Q: What does optB88-vdW give for a (110) slab of Sr4ZnIn (around 8 angstroms thick, outermost indium swapped out for aluminum)?
A: The DOS within ~0.2 eV of E_F is 0.851 states/eV per atom.

Task: estimate the PET-MAD-S 1.6 (machine-learned potential) result for HgPb2Br4 in C2/m, monoclinic.
Answer: heat of formation -1.0 eV/atom

Task: estimate the EAM (force field) result for NiAg2Cu4 in I4mm, tetragonal (remark: doubtful: it relaxed to a cell whose proportions differ from the given one's by over 8%).
Answer: bulk modulus B_0 111 GPa

Task: estimate the hybrid DFT (HSE06) result for a neutral v_Y center (next to 2 N and 4 O) in Y3NO3 in R-3m, rhombohedral (28 atoms per supercell) (remark: doubtful: the moment doesn't fit the electron count, so bands are partly filled on this k-mesh).
Answer: calculated widest band gap in the vicinity of the Fermi level 1.479 eV, calculated highest occupied to lowest unoccupied eigenvalue gap 0.000 eV, net spin magnetization integrated over the cell 2 Bohr magnetons and maximum atom-resolved spin moment 0.744 Bohr magnetons

Task: estimate the r2SCAN+SOC result for a Pb_Bi center (4-fold site) in Ba2Pd4SbBi3 in C222, orthorhombic (1 in every 9 substituted).
Answer: DOS within ~0.4 eV of E_F 0.514 states/eV per atom

Q: What does hybrid DFT (HSE06) give for the (11-20) surface of MgYNi2Si2 in P-3m1 (6.0 Å film)?
A: The DOS within ~0.2 eV of E_F is 0.421 states/eV per atom.

Task: estimate the hybrid DFT (HSE06) result for a (010) slab of La2WMoC3 in Cm, monoclinic (6.8-Å-thick slab).
Answer: DOS within ~0.2 eV of E_F 0.450 states/eV per atom

Task: estimate the DFT-PBEsol result for CuAuO2 in P63/mmc (remark: doubtful; without LO-TO splitting).
Answer: highest phonon wavenumber at q = 0 (without LO–TO splitting) 593 1/cm